| crystal | space group | case | theory | remark | result |
|---|---|---|---|---|---|
| O vacancy with added Cl near the interface of orthorhombic Hf0.5Zr0.5O2(100) on amorphous SiO2 | - | in o-Hf₀.₅Zr₀.₅O₂, 0.7 Å away from interface 1 | HSE | one site in one model | net spin moment (charge state -1) 0.00 μB; length of the Cl atom's shortest bond, to Zr (charge state -1) 2.448 Å; intrinsic atomic orbital (IAO) charge of the Cl atom (charge state -1) -0.18 e |
| bare W(110) | - | reaction HfCp(NMe2)3 → Hf(C5H5)(NMe2)2* + NMe2* (HfCp(NMe2)3 = (cyclopentadienyl)tris(dimethylamido)hafnium) at a full inhibitor layer of acetylacetone (enol) (bound by Hacac → C5H7O2* + ½ H2; 2.7 per nm²), 1.48 nm² cell, gas at 10 Pa | transition-state theory on optB88-vdW//r²SCAN+rVV10 | not checked against measurements; from a constrained structure, not a true saddle; the final products' energy is unknown; with estimated vibrations | log10 of the net rate per site in s⁻¹, ignoring competing reactions (150 °C) -67.9; log10 of the net rate per site in s⁻¹, ignoring competing reactions (250 °C) -56.3; log10 of the net rate per site in s⁻¹, ignoring competing reactions (350 °C) -48.4 |
| CsCl-type NiAl(110) / C11b WSi2(110) junction | - | listed bottom to top, common cell with 8:5 surface unit cells, peak strain 1.6%, successive crystals' close-packed directions rotated 24° | r²SCAN + Landauer transport | this method missed its lab check on sharp joins of pure metals; an idealized interface; sensitive to the cell, as the crystal has few channels | specific resistance 9.47 fΩ m²; mean electron reflection probability (incident from the lower NiAl) 93.0 %; mean electron reflection probability (incident from the upper WSi2) 45.2 %; Landauer conductance per area 0.07298 ×10¹⁵ S/m² |
| parallel two-layer stack of SnS₂ on HfS₂ during interlayer slip from the AbC AbC state to the AbC BcA state | - | atomic planes listed from the bottom, A/B/C for anions, layers strained to share one in-plane unit cell | r²SCAN+rVV10 | not checked against measurements | sliding barrier (out of AbC AbC stacking) 19.43 meV per unit cell; sliding barrier per area (out of AbC AbC stacking) 1.693 meV/Å²; sliding barrier (out of AbC BcA stacking) 8.37 meV per unit cell; peak interlayer shear stress (out of AbC AbC stacking) 364 MPa |
| Cu + Xe system (two neutral atoms in free space) | - | collision treated classically, repulsive wall only, lowest state found, as a function of relative translational energy | scalar-relativistic CCSD(T) | not checked against measurements | momentum-transfer cross section (at 100 eV) 4.42 Å² |
| amorphous In-Ga-Zn oxide (In:Ga:Zn = 2:2:1) | - | O atom (bonded to 2 In, 1 Ga and 1 Zn; 2.52 Å from the defect) at interstitial H (charge -1; as H on metal; nearest metals In at 1.8 Å, In at 1.9 Å, Ga at 2.7 Å, Ga at 3.2 Å and In at 3.4 Å) | HSE06 on r²SCAN geometries | such values missed their lab check; a learned potential made the glass; usually not the lowest form at this charge | quadrupole coupling C_Q of ¹⁷O -2.16 MHz |
| gas-phase EI fragmentation pathway V(O)H₃ + e⁻ → V(O)H₂ + H⁺ + 2e⁻ | - | - | PBE0-D3(BJ)//ωB97X-D3(BJ) | not checked against measurements | thermochemical threshold energy at 0 K 15.59 eV |
| elementary step CCHCH₂CHCCH₂CH₂CO* + O* → CCHCH₂CHCCHCH₂CO* + OH* on Ir(111) | - | - | rev-vdW-DF2 | this method missed its lab check | activation barrier from the separately adsorbed reactants 1.31 eV |
| Si(CH₃)(OH)* → SiCH₃* + OH* on Ru(0001) | - | - | harmonic transition-state theory on r²SCAN+rVV10//rev-vdW-DF2 | the same calculation in rev-vdW-DF2 missed its lab check on barriers | log10 of the forward rate constant in s⁻¹ (200 °C) 5.2; log10 of the forward rate constant in s⁻¹ (300 °C) 6.6; log10 of the forward rate constant in s⁻¹ (400 °C) 7.5; log10 of the backward rate constant in s⁻¹ (300 °C, per site at unit coverages) 7.3 |
| clean (101) facet of anatase-phase TiO₂ | - | ordered monolayer of the amine C10H6F17N (R-NH2 → RNH2*, R = 1H,1H,2H,2H-perfluorodecyl), 2.58 molecules/nm², 1 per cell | rev-vdW-DF2 | not checked against measurements | reaction energy per molecule (from the uncoated surface and the gas, negative if favourable) -1.94 eV; reaction energy per area (from the uncoated surface and the gas, negative if favourable) -5.0 eV/nm² |
| gaseous C2H5⁻ | - | anion of: ethyl radical | ωB97M-V//ωB97X-D3(BJ) | more diffuse functions might bind the anion more; the ion is at best metastable | ground-state spin multiplicity 1 |
| wurtzite AlN with Zn on 8.33% of the cation sites and Ti on 8.33% of the cation sites | - | stress-free, one quasi-random Al40Zn4Ti4N48 cell | r²SCAN+rVV10 | - | effective coordination number of N 3.9; mean bond length of N 1.900 Å |
| acid dissociation [Sb(OH)(H₂O)₄]²⁺ ⇌ [Sb(OH)₂(H₂O)₂]⁺ + H₂O + H⁺ in water | - | - | DLPNO-CCSD(T)/CBS//B3LYP-D4 plus ωB97M-V/SMD solvation with no outer waters and a literature proton hydration energy | the same calculation in ωB97M-V/SMD missed its lab check; the method's mean absolute error on like measurements is 4.4 log units | pKa at 25 °C -10.0 |
| amorphous indium gallium oxide with an atomic In:Ga ratio of 1:1 | - | O atom (bonded to 3 Ga; 2.69 Å from the defect) at an O vacancy holding one H (charge -1; as H on metal; the missing O was bonded to 1 In and 2 Ga; nearest metals Ga at 1.9 Å, Ga at 2.0 Å, In at 2.2 Å, In at 3.1 Å and Ga at 3.2 Å) | r²SCAN | not checked against measurements; a learned potential made the glass; it may ionize in a larger cell; metals trap two of the electrons, and in HSE06 such forms are almost never as stable as charge +1; without the cell's charged background, about 0.2 eV higher per unit of positive charge; with the core hole its sign may differ | initial-state O 1s binding-energy shift (relative to its element's mean in the defect-free film) -0.19 eV; initial-state O 1s binding-energy shift (relative to the same atom without the defect) 0.04 eV |
| Al₃Ti | I4/mmm, no. 139 | (100) surface plane, axes: 3.8 × 3.8 × 8.6 Å | RPBE//rev-vdW-DF2 | not checked against measurements | surface energy 1.67 J/m² |
| shorted TiN/KNbO₃/TiN ferroelectric capacitor (tetragonal P4mm film, all layers (001)-oriented) | - | 17 cation planes thick, ending in KO, rock-salt TiN strained to fit the film, abrupt single-domain model, polarity named as it started, planes counted from the interface that the polarization points away from | r²SCAN+rVV10 | not checked against measurements; the electrode is strained by up to 6.0%; the film lost most of its polarization as it relaxed | density of states at the Fermi level in cation plane 1 0.015 per eV per cation; density of states at the Fermi level in cation plane 2 0.52 per eV per cation; density of states at the Fermi level in cation plane 3 0.0055 per eV per cation; density of states at the Fermi level in cation plane 4 0.38 per eV per cation; density of states at the Fermi level in cation plane 5 0.0055 per eV per cation; density of states at the Fermi level in cation plane 6 0.47 per eV per cation |
| cobalt at the coincidence-lattice interface of rhodium (111) with the nitrogen-terminated (111) face of TiN | - | 1 solute per 1.00 nm², 16:13 surface unit cell match, twist angle 13.9°, TiN strain -0.4% and -0.4% | RPBE | not checked against measurements; an idealized interface, with no sites tried inside the TiN | segregation energy from a substitutional site in bulk Rh (negative if bound) (most stable site) -0.28 eV |
| overall reaction Pt(CH₂CHCH₂)₂(g) + (1/2) Si₂H₆(g) = PtSi(s) + 2 CH₃CHCH₂(g) + (1/2) H₂(g) | - | - | ωB97M(2) with measured sublimation enthalpies and rev-vdW-DF2's formation energy of the solid | the same calculation in ωB97M-V missed its lab check | reaction enthalpy at 298 K -3.43 eV |
| Cu_2/NH-TiN(111) (full NH layer on the next N sites) | - | without surface reaction | r²SCAN+rVV10 | this method missed its lab check; an idealized termination | energy of the heaped or upright form less the flat-lying form 0.04 eV |
| Mo(110) with 8.0 O per nm² on its terrace | - | etch step *MoO2 + *O → MoO3(g) (the Mo is an adatom, and takes O from the terrace), 1.12 nm² cell | r²SCAN+rVV10 | the saddle may be that of another motion | Mo-O distance at the transition state (a bond that the reaction forms) 2.88 Å; Mo-O distance at the transition state (a bond that the reaction breaks, shortest of 3) 2.02 Å; Mo-O distance at the transition state (a bond that the reaction breaks, longest of 3) 3.61 Å; lower bound on the transition state's imaginary frequency 71 cm-1 |
| vapor-phase conversion of NiCl₂ into Ni(SiH₃)₂Cl₂ via Si₂H₆ oxidative addition | - | - | ωB97X-D3(BJ) | - | Hirshfeld charge on the Ni in the first reactant 0.41 e; Si-Si distance (reacting bond in the second reactant) 2.33 Å; Si-Si Mayer bond order (reacting bond in the second reactant) 0.95; Hirshfeld charge on the Si at the reaction site in the second reactant 0.2 e |
| MgO | Fm3̄m, no. 225 | Li–vacancy defect pair (Li_Mg–V_O), ground-state configuration in each charge state | DD-r²SCAN | not checked against measurements | relaxation volume (charge -1, Fermi level at the valence band top) 2.4 Å³; relaxation volume (charge -1, Fermi level at the conduction band bottom) -8.0 Å³; slope of the formation energy with tensile biaxial strain in the (001) plane (charge -1, Fermi level at the valence band top, minimum over orientations) -39 meV/%; slope of the formation energy with tensile biaxial strain in the (001) plane (charge -1, Fermi level at the valence band top, maximum over orientations) -36 meV/%; slope of the formation energy with tensile strain under uniaxial stress along [110] (charge -1, Fermi level at the valence band top, minimum over orientations) -18 meV/%; slope of the formation energy with tensile strain under uniaxial stress along [110] (charge -1, Fermi level at the valence band top, maximum over orientations) -17 meV/% |
| polar orthorhombic Hf₀.₅Zr₀.₅O₂ (space group 29) with cation-site Mg at 3.12% and compensating O vacancies on 1.56% of the O sublattice | - | stress-free, one Zr₁₆Hf₁₅MgO₆₃ SQS, most favourable unconstrained ferroelectric reversal path identified in a cell of 32 f.u. | r²SCAN+rVV10 | not checked against measurements; its saddle is one of uniform reversal | switching barrier 44.9 meV per formula unit |
| interstitial hydrogen in amorphous indium gallium oxide (In:Ga = 1:2) | - | 180-atom cell, configuration 2, Fermi energy at the conduction band edge, ½H₂ reference | HSE06 (relaxed in HSE06) | a learned potential made the glass; not checked against measurements | formation energy at the most stable site (charge +1) -0.73 eV; formation energy at the most stable site (charge -1, counting only the hydride at -1) 0.72 eV; formation energy at the most stable site (charge -1, as a hydroxyl beside two trapped electrons) -0.16 eV |
| a-Si₃N₄ slab terminated by NH₂ (4.3 nm⁻²) and NH (4.3 nm⁻²) | - | tetrakis(dimethylamido)titanium adsorbed on a full inhibitor layer of acetylacetone (enol) (bound by Hacac + NH2* → C5H7O2* + NH3; 3.4 per nm²), 1.16 nm² supercell | ωB97M-V//r²SCAN+rVV10 | not checked against measurements; one patch of a glass that a learned potential made; the slab has a lower form | molecular adsorption energy (negative if bound) -0.82 eV |
| interstitial H in a stack of amorphous SiO2 between Ru(0001) electrodes with 1.1 more O per nm² | - | 1.1 Å from the electrode's outer plane at interface 1, 10.5×10¹³ per cm² | LAK | one site in one model; only its sign was checked against measurements | shift of the electron barrier (positive if the effective work function rises) 0.02 eV |
| zinc-blende SiGe | - | Ga–vacancy defect pair (Ga_Si–V_Si), chemically ordered alloy, total spin moment of 0 μ_B in the +1 charge state and 1 μ_B in the 0 charge state | HSE | the same atoms are lower as another defect | mass-weighted displacement ΔQ between the charge states (+1/0) 3.08 amu^½ Å; largest displacement of an atom between the charge states (+1/0) 0.25 Å |
| amorphous SiO2 with 4.1 OH per nm² | - | surface O atom (bonded to Si, and to Al of the adsorbate; 0.4 Å below the adsorbate-free surface's top heavy atom; one of 3 alike) beside the adsorbed product of the step O-H* + (O)2AlCl* → (O)3Al* + HCl (earlier: AlCl3 monomer binds at O-H and loses Cl as HCl, then the grafted group loses Cl as HCl to another O-H), coverage 0.69 per nm² | PBEsol ΔSCF on r²SCAN+rVV10 geometries | its lab check passed, but had no case like this; one small patch, and a learned potential made the glass; the surface is metastable, as it has a lower form; the product may have lower forms | core-level O 1s binding energy (from the vacuum level of the adsorbate-free surface, calibrated to one measured line) 537.47 eV; core-level O 1s binding-energy shift (relative to the substrate's own line) -0.69 eV |
| amorphous Ga2O3 | - | O atom (neighbours Ga at 1.86 Å (which has 4 O), Ga at 1.93 Å (5 O), Ga at 2.02 Å (5 O); 2.68 Å from the defect) at an O vacancy holding one H (charge 0; as H on metal; the missing O was bonded to 3 Ga; nearest metals Ga at 1.4 Å, Ga at 1.8 Å, Ga at 2.6 Å, Ga at 3.4 Å and Ga at 3.5 Å) | HSE06 on r²SCAN geometries | a learned potential made the glass; this form is never the stable one in HSE06 | net s spin on the atom (in its PAW sphere) 0.010 electrons; net p spin on the atom (in its PAW sphere) 0.113 electrons |
| amorphous mixed oxide of indium, gallium and zinc in the atomic proportions 4:1:1 | - | O atom (neighbours Ga at 1.90 Å (which has 4 O), In at 2.23 Å (5 O), In at 2.26 Å (6 O), In at 2.28 Å (6 O); 3.59 Å from the defect) at an O vacancy holding one H (charge -1; as H on metal; the missing O was bonded to 1 In and 2 Ga; nearest metals Zn at 1.7 Å, In at 1.8 Å, In at 2.3 Å, In at 2.4 Å and Ga at 3.5 Å) | r²SCAN ΔSCF | not checked against measurements; a learned potential made the glass; metals trap two of the electrons, and in HSE06 such forms are almost never as stable as charge +1; without the cell's charged background, about 0.2 eV higher per unit of positive charge | core-level O 1s binding-energy shift (relative to its element's mean in the defect-free film) -0.25 eV |
| reaction of adsorbed BCl with adsorbed H to form adsorbed HCl and adsorbed B on rhodium (111) | - | - | r²SCAN+rVV10//rev-vdW-DF2 | not checked against measurements; the slab's lower magnetic state isn't used | reaction energy (each species adsorbed separately) 1.77 eV |
| SiCl₃ on Si-terminated tetragonal MoSi₂(112) in the presence of preadsorbed oxygen (12.1 × 10¹⁴ atoms/cm²) | - | surface cell area 1.24 nm² | r²SCAN+rVV10//rev-vdW-DF2 | the same calculation in rev-vdW-DF2 missed its lab check on clean surfaces; the surface itself rearranges; the layer rearranges into a lower form than its reference; an adsorbed state may be short-lived; may include a further rebuilding of the surface | change in adsorption energy from the clean surface (positive if weaker) 0.68 eV |